{"compound": "MgTeO3", "space_group": "R-3", "method": "hybrid DFT (HSE06)", "calculated minimum direct energy gap [eV]": 4.96}
{"compound": "Mo(NH3)F6", "space_group": "No. 8", "method": "hybrid DFT (HSE06)", "calculated minimum direct energy gap [eV]": 4.72}
{"compound": "Sb2O3", "space_group": "P212121", "method": "hybrid DFT (HSE06)", "calculated minimum direct energy gap [eV]": 3.72, "calculated band gap in the presence of spin-orbit coupling [eV]": 3.51, "measured": "Sb2O3 (orthorhombic, Pccn): optical gap 3.3 eV; Sb2O3 (senarmontite, Fd-3m): band gap 4.2 eV"}
{"compound": "HfMoO5", "space_group": "No. 62", "method": "HSE06+D3", "calculated minimum direct energy gap [eV]": 4.07, "volumetric mass density [g/cm³]": 4.50}
{"compound": "LaFeSnO5", "space_group": "P-1", "method": "r2SCAN+U+rVV10", "calculated minimum direct energy gap [eV]": 3.10}
{"compound": "LiRaCl3", "space_group": "No. 62", "method": "r2SCAN0", "calculated minimum direct energy gap [eV]": 7.70, "volumetric mass density [g/cm³]": 4.50, "decomposition energy (negative if stable) [meV per atom]": 12}
{"compound": "SrC2-II", "space_group": "C2/c", "method": "hybrid DFT (HSE06)", "calculated minimum direct energy gap [eV]": 3.83}
{"compound": "VSb3S6", "space_group": "No. 11", "method": "r2SCAN+rVV10", "calculated minimum direct energy gap [eV]": 0.35}
{"compound": "Ruddlesden-Popper Sr2TiO4", "space_group": "No. 139", "method": "PBE0", "calculated minimum direct energy gap [eV]": 4.50, "volumetric mass density [g/cm³]": 5.05, "decomposition energy (negative if stable) [meV per atom]": -11, "measured": "density 4.7 g/cm³"}
{"compound": "PbZnO2(OH)2", "space_group": "P21/c", "method": "hybrid DFT (HSE06)", "calculated minimum direct energy gap [eV]": 1.81, "calculated band gap in the presence of spin-orbit coupling [eV]": 1.83}
{"compound": "SrF2", "space_group": "Pnma", "method": "hybrid DFT (HSE06)", "calculated minimum direct energy gap [eV]": 9.42}
{"compound": "Cu(OH)Br", "space_group": "P21/c", "method": "r2SCAN+rVV10", "calculated minimum direct energy gap [eV]": 1.15}